Computed values

r2SCAN run on Ti-Mn-Fe-Pd compound Ti8MnFe5Pd2 (space group I4/mmm) (remark: doubtful: it includes the strain energy of another functional's geometry) finished: mixing energy relative to Ti4Mn3Pd and Ti4Fe3Pd in the P4/mmm structure = -0.195 meV per atom